At the hybrid DFT (HSE06) level, Sr2CaIn2As4 (C2/m) shows a calculated E_g^dir of 0.753 eV and a hole effective mass m_h* harmonically averaged over directions of 0.469 m_e.
According to DFT (r2SCAN), a (11-20)-oriented KGeVCl6 surface (P312) (film thickness 6.5 Å) (remark: doubtful: the result may have an error that comes from the set-up or the analysis) has a maximum atom-resolved spin moment of 1.760 μ_B.